Computed values

rev-vdW-DF2 run on clean (100) facet of MgO, ordered monolayer of the alcohol C12H26O (R-OH → RO* + H*, R = dodecyl, H* on a surface anion), 3.79 molecules/nm², 1 per cell (remark: protons moved, so the layer isn't quite the equation's product) finished: number of gauche defects in the chains = 0 per cell, mean number of surface anchoring bonds = 1 per molecule, bond distance between the adsorbate O and the surface Mg = 2.19 Å
rev-vdW-DF2 run on clean (10-10) facet of AlN, ordered monolayer of the sulfonic acid C8H18O3S (R-SO3H → RSO3* + H*, R = octyl, H* on a surface anion), 4.32 molecules/nm², 2 per cell finished: number of gauche defects in the chains = 0 per cell, mean number of surface anchoring bonds = 1.5 per molecule, mean molecule–substrate oxygen–aluminum bond distance = 1.85 Å
rev-vdW-DF2 run on bare CoSi2(111), ending in a Si-Co-Si trilayer, ordered monolayer of the phosphonic acid C4H11O3P (R-PO(OH)2 → RPO3H* + ½ H2, R = butyl), 3.28 molecules/nm², 2 per cell (remark: a proton has passed between the heads, so the equation gives their average form; includes a rearrangement of the surface) finished: number of gauche defects in the chains = 0 per cell, mean number of surface anchoring bonds = 2 per molecule, mean molecule–substrate oxygen–silicon bond distance = 1.82 Å
rev-vdW-DF2 run on pristine (111) facet of Al, ordered monolayer of the phosphonic acid C18H39O3P (R-PO(OH)2 → RPO3H* + ½ H2, R = octadecyl), 3.63 molecules/nm², 1 per cell finished: number of gauche defects in the chains = 0 per cell, mean number of surface anchoring bonds = 2 per molecule, mean molecule–substrate oxygen–aluminum bond distance = 1.95 Å
rev-vdW-DF2 run on pristine (0001) facet of Ti, ordered monolayer of the thiol C10H5F17S (R-SH → RS* + ½ H2, R = 1H,1H,2H,2H-perfluorodecyl), 3.37 molecules/nm², 1 per cell (remark: r2SCAN+rVV10's magnetism here may be an artefact; without spin, though the layer may be magnetic) finished: number of gauche defects in the chains = 1 per cell, mean number of surface anchoring bonds = 4 per molecule, mean molecule–substrate sulfur–titanium bond distance = 2.58 Å
rev-vdW-DF2 run on pristine (111) facet of Ag, ordered monolayer of the phosphonic acid C10H6F17O3P (R-PO(OH)2 → RPO3* + H2, R = 1H,1H,2H,2H-perfluorodecyl), 2.32 molecules/nm², 1 per cell finished: number of gauche defects in the chains = 0 per cell, mean number of surface anchoring bonds = 4 per molecule, mean molecule–substrate oxygen–silver bond distance = 2.27 Å
rev-vdW-DF2 run on clean (10-10) facet of GaN, ordered monolayer of the sulfonic acid C12H26O3S (R-SO3H → RSO3* + H*, R = dodecyl, H* on a surface anion), 2.43 molecules/nm², 2 per cell finished: number of gauche defects in the chains = 0 per cell, mean number of surface anchoring bonds = 2 per molecule, mean molecule–substrate oxygen–gallium bond distance = 2.00 Å
rev-vdW-DF2 run on clean (110) facet of RuAl, ordered monolayer of the amine C12H27N (R-NH2 → RNH2*, R = dodecyl), 5.32 molecules/nm², 2 per cell (remark: r2SCAN+rVV10's magnetism here may be an artefact) finished: number of gauche defects in the chains = 0 per cell, mean number of surface anchoring bonds = 1 per molecule, mean molecule–substrate nitrogen–ruthenium bond distance = 2.27 Å
rev-vdW-DF2 run on uncovered (110) surface of SnO2 with the rutile structure, ordered monolayer of the phosphonic acid C11H25O3P (R-PO(OH)2 → RPO3H* + H*, R = undecyl, H* on a surface anion), 3.11 molecules/nm², 2 per cell (remark: sensitive to the slab's thickness; a proton has passed between the heads, so the equation gives their average form) finished: number of gauche defects in the chains = 0 per cell, mean number of surface anchoring bonds = 1.5 per molecule, mean molecule–substrate oxygen–tin bond distance = 2.10 Å
rev-vdW-DF2 run on Ge(111):H (1 H per topmost Ge), ordered monolayer of the alkyne C10H18 (Ge-H* + R-C≡CH → Ge-CH=CHR*, R = octyl), 3.61 molecules/nm², 1 per cell finished: number of gauche defects in the chains = 0 per cell, mean number of surface anchoring bonds = 1 per molecule, bond distance between the adsorbate C and the surface Ge = 1.96 Å